Computed values

When Mn3Ni4Zn [R-3m] is calculated with r2SCAN meta-GGA, the wavelength of the dip in R(λ) is 410 nm and the reflectance at the dip minimum is 39 %.

When PrMo2Si2C [P4/mmm] is calculated with r2SCAN meta-GGA, the wavelength of the dip in R(λ) is 450 nm and the reflectance at the dip minimum is 45 %.

We ran r2SCAN meta-GGA on NiPt2Se4 [Fd-3m] and found that its wavelength of the dip in R(λ) is 450 nm and its reflectance at the dip minimum is 27 %.

We ran r2SCAN meta-GGA on CaNi6Sb4 [P-6m2] and found that its wavelength of the dip in R(λ) is 410 nm and its reflectance at the dip minimum is 41 %.

When YRhSn [Pnma] is calculated with r2SCAN meta-GGA, the wavelength of the dip in R(λ) is 670 nm and the reflectance at the dip minimum is 39 %.

When SrMg2InGa [I4mm] is calculated with r2SCAN meta-GGA, the wavelength of the dip in R(λ) is 440 nm and the reflectance at the dip minimum is 39 %.

We ran r2SCAN meta-GGA on BaCaPt2As2 [P-3m1] and found that its wavelength of the dip in R(λ) is 510 nm and its reflectance at the dip minimum is 30 %.

When MgSiB [R3m] is calculated with r2SCAN meta-GGA, the wavelength of the dip in R(λ) is 650 nm and the reflectance at the dip minimum is 29 %.